First-principles data

| compound | symmetry | method | remark | top optical phonon [cm⁻¹] |
|---|---|---|---|---|
| TlRbTe | Pnma, #62 | DFT-PBEsol | without LO-TO splitting | 107 |